short-circuited metal-insulator-metal stack (metal: Cr(111), insulator: wurtzite Al0.75Sc0.25N(0001)), thickness 8 cation layers, zigzag-chain ordering of the minority cation, bcc-Cr strained to the film's in-plane lattice, single domain, abrupt interfaces by PBEsol with a finer k-mesh on r2SCAN+rVV10 geometries (remark: the same calculation in r2SCAN+rVV10 missed its lab check; the electrode is strained by up to 7.1%; an electrode reconstructed; sensitive to spin; includes any change in the interface's bonding) -> n-type SBH difference between polarization states (away from minus toward the electrode) -0.05 eV
a shorted capacitor of wurtzite Zn0.67Mg0.33O (0001) between Pt(111) electrodes, 8 cation planes thick, ordered alloy with zigzag chains of the rarer cation, fcc Pt strained to fit the film, abrupt single-domain model by spin-polarized r2SCAN+rVV10 on geometries relaxed without spin (remark: the same calculation in r2SCAN+rVV10 missed its lab check; includes any change in the interface's bonding) -> n-type SBH difference between polarization states (away from minus toward the electrode) -0.58 eV